First-principles data

1. WMoS4 (tungsten molybdenum sulfide), 2D sheet, uniaxial ΔL/L_0 = +3% along the in-plane direction orthogonal to a shortest lattice vector: Stillinger-Weber (force field) elastic strain energy 8.362 meV atom⁻¹, 2D uniaxial stress σ (positive in tension) 3.124 N/m
2. Ca3SnI8 (calcium tin iodide) [#156], -1% (0001) biaxial strain: LDA elastic strain energy 0.919 meV atom⁻¹, average in-plane stress (σ_xx + σ_yy)/2 (tensile > 0) -0.396 GPa